Computed values

We ran PET-OMat-S (machine-learned potential) on a nanosheet of Hf2S3SeSn2Te4 and found that its mixing enthalpy ΔH_mix with respect to HfSnSe2Te2 and HfSnS2Te2 in the same 2D structure is -1.193 meV atom⁻¹.